## AlB2Co2 (space group Cmmm, #65), (061) face
r²SCAN results
surface energy γ: 1.84 J m-2